Simulation summary

compound, space group, system, functional, remark, energy relative to the P-3m1 ordering with 29% unlike pairs [meV atom⁻¹]
trigonal Sc2Ge2Te5, "P-3m1, #164", P-3m1 order with 14% unlike pairs, LDA (VWN), doubtful: it includes the strain energy of another functional's geometry, -9.590
trigonal Ge2V2Te5, "P3m1, #156", -, r2SCAN+rVV10, doubtful: it includes the strain energy of another functional's geometry, -33.33
trigonal Pb2Sc2Se5, "P3m1, #156", P3m1 order with 43% unlike pairs, PET-OMAD-S (machine-learned potential), doubtful: it includes the strain energy of another functional's geometry, 27.36